Computed values

Crystal  System  Method  Remark  Total electron-impact ionization cross section at 50 eV [Å²]  Total electron-impact ionization cross section at 70 eV [Å²]  Total electron-impact ionization cross section at 100 eV [Å²]  Total electron-impact ionization cross section at 200 eV [Å²]  Total electron-impact ionization cross section at 500 eV [Å²]  Total electron-impact ionization cross section at 1000 eV [Å²]
gaseous HfF(NH2)  name: amidofluorohafnium  binary-encounter-Bethe (BEB) theory on Hartree-Fock orbitals with an ωB97M-V threshold  not checked against measurements; Hartree-Fock's electronic state may differ from DFT's; the spin-orbit correction may lower a closed shell slightly too much  7.96  8.25  8.00  6.45  3.88  2.38